First-principles data

Ag5SbS4 (Cmc2_1); r2SCAN meta-GGA; mass per unit volume 6.17 g/cc; decomposition energy ΔEd (compound minus competing phases) 8 meV/atom; E_coh per atom 3.05 eV per atom; vs measured: density = 6.2 g/cm³ (stephanite, specific gravity of mineral)